Formula	Space group	Case	Functional	Remark	Electronic density of states near the Fermi level (within about 0.4 eV) [states/eV per atom]
TiPt2Ga	Pmmn	-	mBEEF	-	0.517
Ga2SeTe2	Cm	Pb substituting for Ga (next to 1 Se and 3 Te), 1 in 12	PBEsol	-	0.190
YSc2Zn	P4mm	neutral Zn-on-Sc antisite (13-fold site), 32-atom cell	r2SCAN	-	1.241
dinickel germanide	#189	Al-for-Ge substitution (site 1 of 2), sublattice concentration 1/9	HSE06	doubtful: it relaxed to a cell whose proportions differ from the given one's by over 8%	0.267